Calculated properties

[DFT-HSE06] corundum (aluminum(III) oxide), Ca_Al-Ge_Al pair, charge -1, spin 1/2, about C3 symmetry, nucleus: O with 3 Al at 1.82 to 1.94 Å and 1 Ge at 2.05 Å, 2.05 Å from the atom with the most spin, mean of 3 alike (remark: this charge is never the stable one): site-projected net spin of p character (PAW sphere) = 0.088 electrons
[DFT-HSE06] monoclinic hafnium(IV) oxide in P2_1/c, No. 14, In_Hf-Zr_Hf pair, charge 0, spin 1/2, about C1 symmetry, nucleus: O with 3 Hf at 2.09 to 2.15 Å and 1 O at 2.33 Å, 2.33 Å from the atom with the most spin: site-projected net spin of p character (PAW sphere) = 0.256 electrons